Calculated properties

When the transition state of the gas-phase protolysis MoH2(EtCp)2 + N2H4 → MoH2(NH2NH)(EtCp) + EtCpH (singlet path; EtCpH: 1-ethylcyclopentadiene) is calculated with ωB97X-D3(BJ), the Mo-C distance (breaking bond) is 2.82 Å, the Mo-C Mayer bond order (breaking bond) is 0.39, the H-N distance (breaking bond) is 1.37 Å, the H-N Mayer bond order (breaking bond) is 0.33, the Mo-N distance (forming bond) is 2.06 Å and the Mo-N Mayer bond order (forming bond) is 1.12.